DFT results

Formula & Symmetry & System & Method & Remark & Result \\
\hline
WMo₂ & #139 & - & GGA-PBEsol & - & density of states within about 0.2 eV of the Fermi level 0.559 states/eV per atom; mean Fermi velocity 7.188 10⁵ m/s \\
MoSi2-type Hf2Cu & I4/mmm & - & WC & - & density of states within about 0.2 eV of the Fermi level 0.513 states/eV per atom; mean Fermi velocity 3.907 10⁵ m/s \\
Pd₃Ag & #139 & - & DFT-LDA & - & density of states within about 0.2 eV of the Fermi level 1.294 states/eV per atom; mean Fermi velocity 2.545 10⁵ m/s \\
VS2 & P-3m1 & - & LDA (VWN) & - & density of states within about 0.2 eV of the Fermi level 0.680 states/eV per atom; mean Fermi velocity 3.460 10⁵ m/s \\
half-Heusler TiFeSb & - & (110) surface plane, film thickness 8.3 Å & GGA-PBEsol & - & density of states within about 0.2 eV of the Fermi level 0.821 states/eV per atom; spin polarisation near the Fermi level -27.32 %; largest spin moment on one atom 1.646 μB \\
Si₂CGe & #160 & (11-20) surface plane, film thickness 5.3 Å & GGA-PBEsol & - & density of states within about 0.2 eV of the Fermi level 0.465 states/eV per atom \\
Co₂NiAl & #139 & - & GGA-PBEsol & - & density of states within about 0.2 eV of the Fermi level 1.211 states/eV per atom; mean Fermi velocity 2.231 10⁵ m/s; spin polarisation near the Fermi level -68.52 %; largest spin moment on one atom 1.293 μB \\
Fe₂Co₃ & #139 & (001) surface plane, film thickness 7.1 Å & GGA-PBE & doubtful & density of states within about 0.2 eV of the Fermi level 0.684 states/eV per atom \\
AuAg3 & P63/mmc & (0001) surface, 9.4 Å film & revPBE & doubtful & density of states within about 0.2 eV of the Fermi level 0.195 states/eV per atom \\
WMo₆ & #12 & (110) surface plane, film thickness 8.6 Å & GGA-PBEsol & - & density of states within about 0.2 eV of the Fermi level 0.922 states/eV per atom \\
ZrTi₂N₂O & #107 & (110) surface plane, film thickness 10.9 Å & r²SCAN & - & density of states within about 0.2 eV of the Fermi level 0.434 states/eV per atom \\
PtSTe & #156 & 2D sheet, N = 2 layers & GGA-PBE & doubtful & density of states within about 0.2 eV of the Fermi level 0.185 states/eV per atom \\
B1 InN & - & (001) surface plane, film thickness 20.9 Å & GGA-PBE & - & density of states within about 0.2 eV of the Fermi level 0.038 states/eV per atom \\
ordered Hf₀.₂Ti₀.₈N & #71 & (001) surface plane, film thickness 15.1 Å & GGA-PBEsol & - & density of states within about 0.2 eV of the Fermi level 0.449 states/eV per atom \\
BaTaS₃ & #194 & (10-10) surface plane, film thickness 6.0 Å & GGA-PBE & doubtful & density of states within about 0.2 eV of the Fermi level 0.295 states/eV per atom \\
TiTaC₂ & #166 & - & r²SCAN & - & density of states within about 0.2 eV of the Fermi level 0.284 states/eV per atom; mean Fermi velocity 7.136 10⁵ m/s \\
NiFe & #12 & (100) surface plane, film thickness 8.1 Å & r²SCAN & - & density of states within about 0.2 eV of the Fermi level 0.872 states/eV per atom; spin polarisation near the Fermi level -65.61 %; largest spin moment on one atom 3.033 μB \\
1T-RhTe2 & P-3m1 & (10-10) surface, 13.5 Å film & GGA-PBE & doubtful & density of states within about 0.2 eV of the Fermi level 0.559 states/eV per atom \\
ordered Zr₀.₂Ti₀.₈N & #71 & (001) surface plane, film thickness 7.6 Å & GGA-PBEsol & - & density of states within about 0.2 eV of the Fermi level 0.533 states/eV per atom \\
Co & - & (0001)-oriented slab, about 8 Å thick, with copper in place of the outermost cobalt & GGA-PBEsol & - & density of states within about 0.2 eV of the Fermi level 0.552 states/eV per atom; spin polarisation near the Fermi level -35.40 %; largest spin moment on one atom 1.556 μB \\
CoTe₂ & #164 & 2D sheet, N = 3 layers & vdW-DF-C09 & - & density of states within about 0.2 eV of the Fermi level 0.629 states/eV per atom \\
TiNiSi & P4/nmm & (100) surface, 5.4 Å film & DFT-LDA & - & density of states within about 0.2 eV of the Fermi level 1.016 states/eV per atom \\
Lu₂Pd₂In & #127 & - & optB88-vdW & doubtful: the k-mesh, or the interpolation on it, may be too coarse & density of states within about 0.2 eV of the Fermi level 0.568 states/eV per atom \\
ordered Si₀.₅Ge₀.₂₅Sn₀.₂₅ & #160 & - & DFT-LDA & doubtful & density of states within about 0.2 eV of the Fermi level 0.058 states/eV per atom \\
Ni₃Sn₄ & #12 & (001) surface plane, film thickness 10.0 Å & GGA-PBEsol & - & density of states within about 0.2 eV of the Fermi level 0.582 states/eV per atom \\
TiMo & #65 & (100) surface plane, film thickness 9.5 Å & r²SCAN & - & density of states within about 0.2 eV of the Fermi level 1.282 states/eV per atom \\
Pt₂Si₃ & #194 & (11-20) surface plane, film thickness 3.9 Å & GGA-PBE & doubtful & density of states within about 0.2 eV of the Fermi level 0.359 states/eV per atom \\
TiGeSi & #15 & (001) surface plane, film thickness 6.5 Å & GGA-PBEsol & - & density of states within about 0.2 eV of the Fermi level 0.954 states/eV per atom \\
NbWTe₄ & #8 & 2D sheet, 1 monolayer & GGA-PBE & - & density of states within about 0.2 eV of the Fermi level 0.655 states/eV per atom \\
rock-salt TiN & #225 & (001) surface plane, film thickness 8.3 Å & r²SCAN & - & density of states within about 0.2 eV of the Fermi level 0.496 states/eV per atom \\
Fe₆SSe₅ & #6 & 2D sheet, N = 2 layers & rev-vdW-DF2 & doubtful & density of states within about 0.2 eV of the Fermi level 0.686 states/eV per atom \\
TaTiRu₂ & - & (110)-oriented slab, about 9 Å thick, with nickel in place of the outermost ruthenium & DFT-LDA & - & density of states within about 0.2 eV of the Fermi level 1.078 states/eV per atom \\